chalcopyrite manganese germanium diphosphide by DFT-r2SCAN -> local spin moment on Mn 3.92 μ_B
UO in Fm-3m by r²SCAN+U, corrected for spin-orbit coupling -> computed bandgap 0.0 eV
CuAs2O4 in P42/mbc by DFT-r2SCAN -> compression modulus 34 GPa
xenotime yttrium phosphate in I41/amd, no. 141 by HSE06+D3 -> lattice parameter a 6.849 Å, cell length c 5.987 Å [observed: a = 6.88, c = 6.03 Å (xenotime)]
palladium thiophosphate (Pd3P2S8) in P-3m1, no. 164 by revPBE+D3 -> lattice parameter a 6.646 Å, cell length c 7.221 Å [observed: a = 6.836, c = 7.239 Å (trigonal, single crystal)]
orthorhombic LaGaO3 in Pnma by DFT-PBE -> optical dielectric constant 5.06
barium zinc fluoride (BaZnF4) in Cmc21, no. 36 by AM05 -> computed bandgap 4.7 eV
sodium peroxide (Na2O2) in P-62m, no. 189 by r²SCAN+D4 -> computed direct band gap 2.96 eV